DFT results

Ta2NbV3N6 in P31m; vdW-DF-cx (remark: doubtful: it includes the strain energy of another functional's geometry); E_mix (ref. NbVN2 and TaVN2, both P3m1) -0.017 meV per atom